Q: What does r²SCAN give for a neutral interstitial H atom in Bi2O6Sr (space group #162) (27-atom cell, chemical potentials of the pure elements)?
A: The defect formation enthalpy ΔH_f is -0.71 eV.

Q: What does r²SCAN give for a neutral Tl monovacancy in F6LiScTl2 (space group #225) (40-atom cell, chemical potentials of the pure elements)?
A: The defect formation enthalpy ΔH_f is 3.43 eV.

Task: estimate the GGA-PBEsol result for a neutral interstitial H atom in Ba8Ga2Zn (space group #2) (33-atom cell, chemical potentials of the pure elements).
Answer: defect formation enthalpy ΔH_f -0.69 eV

Task: estimate the PET-OMat-S (machine-learned potential) result for a neutral Si-on-Cu antisite defect (next to 8 Cu and 2 Si) in CaCu11Si (space group #2) (26-atom cell, chemical potentials of the pure elements).
Answer: defect formation enthalpy ΔH_f 0.13 eV

Task: estimate the DFT-LDA result for a neutral S-on-Se antisite in K2PbSSe (space group P-1) (30-atom cell, from the pure elements) (remark: doubtful: it includes the strain energy of another functional's geometry).
Answer: defect formation enthalpy ΔH_f -0.09 eV

Task: estimate the SevenNet-0 (machine-learned potential) result for a neutral Cu-on-Zn antisite defect in CuPdZn2 (space group #123) (32-atom cell, chemical potentials of the pure elements).
Answer: defect formation enthalpy ΔH_f 0.36 eV

Q: What does r²SCAN give for a neutral N monovacancy (site 3 of 3) in AlN6Sc5 (space group #164) (48-atom cell, chemical potentials of the pure elements)?
A: The defect formation enthalpy ΔH_f is 4.11 eV.

Q: What does PET-OMat-S (machine-learned potential) give for a neutral Sb monovacancy (8-fold site) in CsKSb3 (space group #69) (30-atom cell, chemical potentials of the pure elements)?
A: The defect formation enthalpy ΔH_f is 0.83 eV.

Task: estimate the GGA-PBEsol result for a neutral Mg interstitial in KMgAuSe2 (space group P2/c) (30-atom cell, from the pure elements).
Answer: defect formation enthalpy ΔH_f 0.38 eV

Task: estimate the HSE result for a neutral Sc monovacancy (site 1 of 2) in Sb5Sc6Se (space group #12) (36-atom cell, chemical potentials of the pure elements) (remark: doubtful: it includes the strain energy of another functional's geometry).
Answer: defect formation enthalpy ΔH_f 2.85 eV

Q: What does r2SCAN+D3(BJ)-ATM give for a neutral interstitial H atom in La4Pt (space group #87) (25-atom cell, chemical potentials of the pure elements)?
A: The defect formation enthalpy ΔH_f is -0.82 eV.

Q: What does SOGGA give for a neutral Sc-on-Pt antisite defect (site 2 of 2) in Pt2ScZn (space group #119) (36-atom cell, chemical potentials of the pure elements) (remark: doubtful: it includes the strain energy of another functional's geometry)?
A: The defect formation enthalpy ΔH_f is 0.49 eV.